Q: What does GW (G0W0 from r2SCAN) give for Ge2Nb2O7 [C2/m]?
A: The calculated smallest direct gap is 2.799 eV.

Task: estimate the PBEsol result for PtAlS$_2$ [R-3m, No. 166].
Answer: formation energy -0.57 eV per atom